{"formula": "CuAl2-type AgIn2", "case": "(110) plane strained biaxially by -1.5%", "xc": "PET-OMAD-S (machine-learned potential)", "strain-induced change in total energy [meV/atom]": 2.514, "half-trace of the in-plane stress tensor (compression negative) [GPa]": -1.300}
{"formula": "BaPd2Sn2", "sg": "C2/m", "case": "+2.4% uniaxial strain along [100]", "xc": "MACE-MPA-0 (machine-learned potential)", "strain-induced change in total energy [meV/atom]": 2.167, "uniaxial stress (+ tensile, − compressive) [GPa]": 1.077}